| formula | space group | system | method | remark | result |
|---|---|---|---|---|---|
| β-Si₃N₄(10-10) with 4.5 NH₂/nm² and 4.5 NH/nm² | - | band of the antisymmetric N-H stretch of NH2 bonded to Si (2 modes per cell) at the reacting site after the step N-H* + HfCl4 → N-HfCl3* + HCl, 1.3 nm² supercell | r²SCAN+rVV10 | such values missed their lab check in r2SCAN+rVV10; the product may have lower forms | intensity-weighted harmonic frequency ΣI_iω_i/ΣI_i 3611 1/cm; anharmonic frequency (Morse estimate) 3454 1/cm; ω_harm (D in place of H) 2662 1/cm |
| otherwise H-covered Si(110) | - | band of the Si-H stretch of SiH3 bonded to Ge (one mode per cell) at the reacting site after the step Si2H6(g) → SiH3* + SiH3* (at two bonded surface atoms (bare Si and bare Ge)), 1.3 nm² cell | PBEsol | the product may have lower forms | ω_harm 2167 1/cm |
| clean (0001) surface of ruthenium | - | band of the rock of CH3 bonded to N (mixed with the antisymmetric N-C stretch of CH3 bonded to N; the 3rd highest in wavenumber of 3 such; 2 modes per cell) at the reacting site before the step NMe2* → MeN=CH2* + H* (earlier: NMe2 is adsorbed alone), 1.0 nm² supercell | r²SCAN+rVV10 | such values missed their lab check in r2SCAN+rVV10 | intensity-weighted harmonic frequency ΣI_iω_i/ΣI_i 1051 1/cm; ω_harm (D in place of H) 815 1/cm |
| ZnO | - | Zn-site Si neighboring Zn-site Cu (Si(Zn)–Cu(Zn)), charge +1, C1 symmetry, local vibrational mode: the 2nd highest of 6 | r²SCAN | its lab check passed, but had no case like this | harmonic vibrational wavenumber 820 1/cm; harmonic frequency with the defect's ²⁸Si replaced by ³⁰Si 808 1/cm; harmonic wavenumber after ¹⁶O → ¹⁸O isotopic substitution of one oxygen atom 1.67 Å from the defect's silicon 805 1/cm |
| α-cristobalite SiO₂(101) surface with 4.9 single silanol groups per nm² | - | band of the O-H stretch of weakly hydrogen-bonded OH bonded to Hf and Si (one mode per cell) at the reacting site after the step Si-O-H* + HfCl4 → Si-O-HfCl3* + HCl (earlier: SiCl4 binds at O-H and loses Cl as HCl, then H2O replaces the grafted group's Cl with OH, releasing HCl (three times)), 1.6 nm² supercell | PBEsol | such values missed their lab check in r2SCAN+rVV10; the product may have lower forms | ω_harm 3437 1/cm |
| clean (110) surface of molybdenum | - | gain peak (mostly the C-H stretch of CH3 bonded to Mo and Si) in the infrared difference spectrum (after less before, reacting groups only, field normal to the surface, 20 cm-1 line width) of the step SiHMe3 → SiMe3* + H*, 1.1 nm² supercell | r²SCAN+rVV10 | such values missed their lab check in r2SCAN+rVV10; the product may have lower forms | ω_harm 3024 1/cm |
| β-Ga₂O₃ | - | O-site N neighboring Ga-site Li (N(O)–Li(Ga)), charge +3, at a 4-fold site of Ga and a 3-fold site of O, C1 symmetry, local vibrational mode: the 2nd highest of 3, mainly a stretch of O-N | RPBE at r²SCAN's lattice | its lab check passed, but had no case like this | harmonic vibrational wavenumber 1217 1/cm |
| amorphous InGaZnO₄ with 6.9 OH/nm² | - | band of the W-O stretch of O bonded to Ga and W (mixed with the Ga-O stretch of O bonded to Ga and W; one mode per cell) at the reacting site before the step O-H* + O-WF5* → (O)2WF4* + HF (earlier: WF6 binds at O-H and loses F as HF), 1.2 nm² supercell | PBEsol | such values missed their lab check in r2SCAN+rVV10; one small patch, and a learned potential made the glass | ω_harm 850 1/cm |
| baddeleyite-type HfO₂ | - | H interstitial neighboring Hf-site Ta (Hᵢ–Ta(Hf)), charge -1, C1 symmetry, local vibrational mode: the highest of 3, mainly a stretch of Ta-H | PBEsol at r²SCAN's lattice | - | harmonic vibrational wavenumber 1659 1/cm |
| molybdenite (MoS₂) | P6₃/mmc, no. 194 | S-site O neighboring S-site F (O(S)–F(S)), 2H polytype, at the measured lattice, charge -1, Cs symmetry, local vibrational mode: the 4th highest of 4, in a phonon gap | r²SCAN | its lab check passed, but had no case like this | harmonic vibrational wavenumber 247 1/cm |
| β-SiC | - | Si-site B neighboring C-site B (B(Si)–B(C)), 3C polytype, charge 0, C3v symmetry, local vibrational mode: the only one, mostly of atoms other than the defect's B and B, 2-fold degenerate, in a phonon gap | RPBE at r²SCAN's lattice | its lab check passed, but had no case like this | harmonic vibrational wavenumber 667 1/cm |
| HfSiO₄ | I4₁/amd, no. 141 | Si antisite on the Hf site neighboring Si-site B (Si(Hf)–B(Si)), charge -1, Cs symmetry, local vibrational mode: the 2nd highest of 3, mainly a stretch of O-B, in a phonon gap | r²SCAN | its lab check passed, but had no case like this | harmonic vibrational wavenumber 832 1/cm; ω_harm (96-site cell, 1 k-point) 826 1/cm; harmonic wavenumber ν̃ after ¹¹B → ¹⁰B isotope substitution of the defect boron atom 843 1/cm |
| hydroxylated α-Al₂O₃(0001) with a bridging OH density of 15.3 nm⁻² | - | band of the Al-O stretch of OH bonded to two Al and Hf (mixed with the Al-O stretch of OH bonded to two Al; one mode per cell) at the reacting site after the step O-H* + O-Hf(OH)3* → (O)2Hf(OH)2* + H2O (earlier: HfCl4 binds at O-H and loses Cl as HCl, then H2O replaces the grafted group's Cl with OH, releasing HCl (three times)), 1.4 nm² supercell | rev-vdW-DF2 | such values missed their lab check in r2SCAN+rVV10; the product may have lower forms; less sure, as it couples to atoms that were held | ω_harm 643 1/cm |
| AlN | - | N interstitial neighboring Al-site Ga (Nᵢ–Ga(Al)), charge -3, C1 but nearly Cs symmetry, local vibrational mode: the only one found about its light atoms, mainly a stretch of Al-N | r²SCAN | - | harmonic vibrational wavenumber 964 1/cm; harmonic frequency ω with nitrogen-15 substituted for the defect's nitrogen-14 atom 956 1/cm |
| bare GaAs(110) | - | band of the antisymmetric Mo-O stretch of O bonded to Ga and Mo (one mode per cell) at the reacting site after the step MoO2Cl2 → MoO2Cl* + Cl*, 1.4 nm² cell | PBEsol | the product may have lower forms | ω_harm 832 1/cm |
| GaN | - | Ga-site Si neighboring Ga-site Cd (Si(Ga)–Cd(Ga)), charge 0, C1 symmetry, local vibrational mode: the 10th highest of 10 found about its light atoms, in a phonon gap | r²SCAN | its lab check passed, but had no case like this; the defect has a further local mode, which wasn't calculated | harmonic vibrational wavenumber 388 1/cm; harmonic frequency with the defect's ²⁸Si replaced by ³⁰Si 382 1/cm |